Calculated properties

1. alpha-Al2O3 in R-3c, interstitial F, charge +1: GGA-PBEsol smallest eigenvalue of the on-site force-constant matrix of F 4.8 eV/Å², intermediate principal value of the onsite force-constant tensor Φ_ii of the fluorine atom 10.5 eV/Å², largest eigenvalue of the on-site force-constant matrix of F 18.5 eV/Å²